First-principles data

| Compound | System | Theory | Remark | Result |
|---|---|---|---|---|
| elementary step NH₃* + F* → NH₂* + HF* on Co/Si-terminated CoSi(100) | - | optB88-vdW//rev-vdW-DF2 | the same calculation in rev-vdW-DF2 missed its lab check | activation energy relative to the separately adsorbed reactants 1.36 eV |
| HBr adsorbate on hexagonal La₂O₃(0001) bearing 10.0 OH per nm² from hydroxylation | coverage 0.83 per nm², reacted: split into Br (on La) and H (on O), 1 Br-H bond opened | RPBE-D3//r2SCAN+rVV10 | not checked against measurements; one of several forms of this termination; the surface is metastable, as it has a lower form; other products may be lower | energy of reactive adsorption from the gas phase, negative for exothermic adsorption -2.21 eV |